First-principles data

Formula & Symmetry & Method & Remark & Highest zone-center phonon frequency [cm⁻¹] \\
\hline
PdNi2Sn4 & R-3m, rhombohedral & PBEsol & without LO-TO splitting & 218 \\
Mo2N3 & Cm, monoclinic & PBEsol & without LO-TO splitting & 799 \\
RhNiSi4 & R-3m, rhombohedral & PET-OMat-S (machine-learned potential) & without LO-TO splitting & 373 \\
Sr2CaIr & Pnma, orthorhombic & PBEsol & without LO-TO splitting & 208 \\
V2Se3 & P21/m, monoclinic & r²SCAN & without LO-TO splitting & 355 \\
BaCuSbTe3 & P21/m, monoclinic & PBEsol & without LO-TO splitting & 164 \\
Cs3VO2S2 & Imm2, orthorhombic & MACE-MPA-0 (machine-learned potential) & without LO-TO splitting & 778 \\
V2Pt & Fmmm, orthorhombic & PBEsol & doubtful: it relaxed to a cell whose proportions differ from the given one's by over 8%; without LO-TO splitting & 298 \\
Na2LiCoH6 & Fm-3m, cubic & PBEsol & without LO-TO splitting & 1891 \\
B4NP2As & Cm, monoclinic & PET-MAD-S 1.6 (machine-learned potential) & without LO-TO splitting & 1040 \\
Ca4Ag2ZnGa & R-3m, rhombohedral & PBEsol & without LO-TO splitting & 197 \\
Pt2Ni5 & C2/m, monoclinic & PBEsol & without LO-TO splitting & 258 \\
Ti5Mn4Cu & P4/mmm, tetragonal & PET-OMat-S (machine-learned potential) & without LO-TO splitting & 300 \\
ZnAlSbTe & R3m, rhombohedral & PET-OMAD-S (machine-learned potential) & without LO-TO splitting & 319 \\
cadmium metastannate & P21/m, monoclinic & MACE-MPA-0 (machine-learned potential) & without LO-TO splitting & 623 \\
BaScSn & P4/nmm, tetragonal & PBEsol & without LO-TO splitting & 207 \\